Calculations on InSc2 (space group P63/mmc) with DFT (r2SCAN) (remark: In frozen waves, with the same functional and other k-points, the mode nearest to the one at 104 cm⁻¹ lies at 90, so that frequency is doubtful) yield a pressure coefficient of the highest-frequency mode of 4.7 cm-1/GPa, a Grüneisen parameter γ_i of the highest-wavenumber mode of 1.42, a lowest mode gamma of vibrations at 50 cm-1 or higher of 0.3 and a K_0 of 71 GPa. With r2SCAN with spin–orbit coupling, we obtain for AlInAs2 (space group R3m) a relaxation-time-normalized electrical conductivity of the undoped crystal parallel to the a axis at 600 K of 0.00014 ×10¹⁸ per Ω m s, a relaxation-time-normalized electrical conductivity of the undoped crystal parallel to the a axis at 900 K of 0.0076 ×10¹⁸ per Ω m s, a σ_c/τ (undoped, 600 K) of 0.00010 ×10¹⁸ per Ω m s and a σ_c/τ (undoped, 900 K) of 0.0055 ×10¹⁸ per Ω m s. With r2SCAN+rVV10, we obtain for LaBiOSe2 (space group P4/nmm) (remark: has imaginary modes) a most negative phonon frequency of -21 cm^-1, a frequency of the highest phonon mode of 526 cm^-1 and a frequency of the highest longitudinal optical (LO) mode at the Γ point of 526 cm^-1. With DFT (r2SCAN), we obtain for SrGe3S4 (space group Pm) an ε(0) of 23. Calculations on CuAlSnS4 (space group Imma) with DFT (r2SCAN) yield a root-mean-square displacement of tin atoms along a at 298 K of 0.088 Å, a √⟨u_b²⟩ of Sn at 298 K of 0.077 Å, a root-mean-square displacement of tin along the c axis at 298 K of 0.081 Å, a root-mean-square displacement of sulfur atoms along a at 298 K of 0.079 Å, a √⟨u_b²⟩ of S at 298 K of 0.081 Å and a root-mean-square displacement of sulfur along the c axis at 298 K of 0.080 Å. Calculations on SnPt2S6 (space group C2/m) with r2SCAN+rVV10 (remark: without LO-TO splitting) yield a highest Γ-point phonon frequency of 356 cm^-1. Calculations on holes in AlNbO4 (space group P2/c) with HSE06 with spin–orbit coupling yield a largest ratio of power factor to scattering time at room temperature of 21 ×10¹⁰ W/(m K² s), a largest ratio of power factor to scattering time at 600 K of 45 ×10¹⁰ W/(m K² s) and a largest ratio of power factor to scattering time at 900 K of 55 ×10¹⁰ W/(m K² s). Calculations on free holes in Pt3Cs2S4 (space group Fmmm) with HSE06 with spin–orbit coupling yield a 900 K Seebeck coefficient when doped to 1e+18 carriers per cubic centimeter of 749 uV/K, a 900 K Seebeck coefficient when doped to 1e+19 carriers per cubic centimeter of 551 uV/K, a 900 K Seebeck coefficient when doped to 1e+20 carriers per cubic centimeter of 354 uV/K and a 900 K Seebeck coefficient when doped to 1e+21 carriers per cubic centimeter of 168 uV/K.